Crystal, Symmetry, System, Functional, Remark, Result
ScCoGa, C2/m, -, r²SCAN, -, scandium 3d occupation number per atom 1.8; centre of gravity of the occupied Sc 3d states with respect to the Fermi energy -1.95 eV; cobalt 3d occupation number per atom 7.9; centre of gravity of the occupied Co 3d states with respect to the Fermi energy -2.07 eV; gallium 4s occupation number per atom 1.2; centre of gravity of the occupied Ga 4s states with respect to the Fermi energy -6.80 eV
La2Pt4GeSi3, P-4m2, -, r²SCAN, -, R at λ = 450 nm 42 %; R at λ = 550 nm 42 %; R at λ = 633 nm 53 %; R at λ = 650 nm 53 %
Cd3(CO3)(SeO3)(OH)2, Pnma, -, r2SCAN+rVV10, -, cadmium 4d occupation number per atom 10; occupied Cd 4d band centre relative to the VBM -6.06 eV; hydrogen 1s occupation number per atom 0.3; occupied H 1s band centre relative to the VBM -5.45 eV; carbon 2p occupation number per atom 1.4; occupied C 2p band centre relative to the VBM -6.06 eV
La2PtAg3, Pmm2, -, r²SCAN, -, mean atomic volume 24.3 Å^3/atom
Tl2Cu3RhF12, C2/m, -, r2SCAN+U, -, mean atomic volume 15.8 Å^3/atom
Tl2Ag2SnTe4, Fmm2, 119Sn Mössbauer effect, r2SCAN+rVV10, -, Sn IS vs. CaSnO3 or SnO2 1.91 mm/s; Mössbauer quadrupole splitting of tin 0.11 mm/s; Vzz at the Sn nucleus -1.25 ×10²¹ V/m²; tin electric field gradient (EFG) asymmetry parameter 0.65
Y4Pd6Pt7, Im-3m, -, r²SCAN, -, calculated band gap Eg 0.00 eV
Y2Hf3Ge4, P4_12_12, -, r²SCAN, -, avg. Bader charge (Y) 1.58 e; avg. Bader charge (Hf) 1.26 e; avg. Bader charge (Ge) -1.74 e
K4Ag2AsP, Amm2, -, r2SCAN+SOC, -, VB spin splitting 0.00 meV; conduction-band spin splitting 0.00 meV
FrZnF4, I4/mcm, -, r²SCAN, -, mean Fr Bader volume 36.4 Å3; mean Zn Bader volume 7.5 Å3; mean F Bader volume 14.5 Å3
TlAgS, Pnma, -, r²SCAN, -, avg. Bader charge (Tl) 0.55 e; avg. Bader charge (Ag) 0.31 e; avg. Bader charge (S) -0.87 e
La2W3O12, C2/c, -, r²SCAN, -, lanthanum 5d occupation number per atom 1.0; occupied La 5d band centre relative to the VBM -2.78 eV; lanthanum 4f occupation number per atom 0.2; occupied La 4f band centre relative to the VBM -1.79 eV; tungsten 5d occupation number per atom 3.1; occupied W 5d band centre relative to the VBM -3.63 eV
Ca2LaTaO6, C2/m, -, r²SCAN, -, electron density-of-states effective mass 0.94 mₑ; effective density of states in the conduction band at 300 K 2.3e+19 per cm³; energy separation to the next conduction band 0.53 eV; hole mass 2.8 mₑ; hole DOS mass mdh 3.8 mₑ; VB effective density of states at 300 K 1.9e+20 per cm³
DyPt8P2, C2/m, -, r²SCAN, "metallic, and in good metals electrons carry most of the heat", K/μ 3.71; longitudinal speed of sound 4.01 km s⁻¹; transverse elastic wave velocity vt 1.79 km s⁻¹; mean sound speed 2.02 km s⁻¹; Debye characteristic temperature 237 K; minimum lattice thermal conductivity 0.66 W/(m K)
Y6ScIn, P4/mmm, -, r²SCAN, -, formation enthalpy -0.12 eV/atom
Mg4Pd3Ag, R-3m, -, r²SCAN, -, formation enthalpy -0.58 eV/atom
Nb5VSn2, P-4m2, -, r2SCAN+SOC, -, orbital magnetic moment of vanadium with spins along c -0.033 Bohr magnetons; orbital moment of V for a-axis magnetisation -0.046 Bohr magnetons
NpO3, I4/mcm, -, r²SCAN, -, calculated direct band gap 1.51 eV; calculated Eg^SOC 1.08 eV
Sc4Ga3Si, Pmm2, -, r²SCAN, -, d ln M/d ln V 1.40; bulk modulus 88.4 GPa
C12H12CaN2O8, P21/c, -, r2SCAN+SOC, -, VB spin splitting 0.00 meV; valence-band spin-splitting constant 0.00 eV Å; conduction-band spin splitting 0.00 meV; conduction-band spin-splitting coefficient α 0.00 eV Å
ScTa4S8, P6_3/mmc, -, r²SCAN, -, Vzz at the Sc nucleus -3.56 ×10²¹ V/m²; scandium electric field gradient (EFG) asymmetry parameter 0.00; size of the Sc NMR quadrupolar coupling CQ 18.9 MHz; position of the highest-frequency peak in the scandium NQR spectrum 4.06 MHz
SrAg2S2, I4_1/amd, -, r2SCAN shifted to the HSE06 gap, -, RI (long-wavelength limit) 2.38; high-frequency relative permittivity 5.65; optical constant n at 589 nm 2.53; optical birefringence (λ → ∞) 0.035; double refraction for 589 nm light 0.007; Abbe no. 11
C30H38O6, P-1, -, r2SCAN+rVV10, -, nearest-neighbour H–O distance 1.04 angstrom; nearest-neighbour C–H distance 1.08 angstrom; nearest-neighbour C–O distance 1.27 angstrom; nearest-neighbour C–C distance 1.37 angstrom
Ca2PdZn, P21/m, -, r²SCAN, -, nearest-neighbour Pd–Zn distance 2.56 angstrom; nearest-neighbour Ca–Pd distance 3.05 angstrom; nearest-neighbour Ca–Zn distance 3.06 angstrom